* MgZrPdZn [F-43m], (110) surface, 18.3 Å film: r²SCAN density of states within about 0.2 eV of the Fermi level 0.504 states/eV per atom
* Li2NiIn(110) [F-43m, no. 216], slab thickness = 10.8 Å: r²SCAN+rVV10 density of states within about 0.2 eV of the Fermi level 0.453 states/eV per atom
* SrIr2Si2, slab cut parallel to the (100) plane, slab thickness of about 8 Å, indexed in the ordered cell, Ir atoms nearest the surface replaced with Co: HISS density of states within about 0.2 eV of the Fermi level 0.458 states/eV per atom
* Ca5Mg4Y(101) [P4/mmm, no. 123], slab thickness = 3.8 Å: HSE12s density of states within about 0.2 eV of the Fermi level 0.891 states/eV per atom
* MgZr3N4(100) [I4/mmm, no. 139], slab thickness = 9.0 Å: HISS density of states within about 0.2 eV of the Fermi level 0.124 states/eV per atom
* Ni5GeAs2 [Immm, no. 71]: LDA density of states within about 0.2 eV of the Fermi level 0.697 states/eV per atom
* CaLaCo4P4(101) [P4/mmm, no. 123], slab thickness = 7.1 Å: r²SCAN density of states within about 0.2 eV of the Fermi level 0.415 states/eV per atom, largest spin moment on one atom 0.000 μB
* Zr2S3 [C2/m], (010) surface, 21.4 Å film: GGA-PBEsol density of states within about 0.2 eV of the Fermi level 0.374 states/eV per atom